DFT results

According to r2SCAN+rVV10, a (001) slab of CuGd2RbTe4 in Cmcm, No. 63 has a γ_surf of 0.46 J/m2.